formula & space group & theory & superconducting temperature by isotropic Eliashberg theory [K] \\
\hline
BaGa₂Ge₂ & I4/mmm, No. 139 & isotropic Eliashberg theory in PBEsol & 0.8 \\
LiPtBe2 & Fm-3m & isotropic Eliashberg theory in PBEsol & 2.7 \\
SrCd3Ge & I4mm & isotropic Eliashberg theory in PBEsol & 0.0 \\
InPo & Fm-3m & isotropic Eliashberg theory in PBEsol & 1.6 \\